{"formula": "bare Cu(111)", "case": "surface Cu atom (bonded to 9 Cu, and to F of the adsorbate; level with the adsorbate-free surface's top heavy atom; one of 6 alike) beside reacted XeF2 (split into Xe (with no bond to the surface) and 2 × F (on Cu)), coverage 1.14 per nm²", "xc": "RPBE ΔSCF on r2SCAN+rVV10 geometries", "remark": "its lab check passed, but had no case like this; other products may be lower", "Fermi-referenced Cu 2p3/2 XPS binding energy calibrated to a single measured peak [eV]": 932.37, "ΔBE(Cu 2p3/2) vs. the substrate peak [eV]": -0.44}